Simulation summary

When Cr_i (q = 0) in CrPd5P [P4/mmm] (supercell of 28 atoms) is calculated with hybrid DFT (HSE06), the density of states within about 0.4 eV of the Fermi level is 0.302 states/eV per atom, the spin polarisation near the Fermi level is 46.88 %, the net spin moment of the cell is 19.23 μB and the largest spin moment on one atom is 3.746 μB.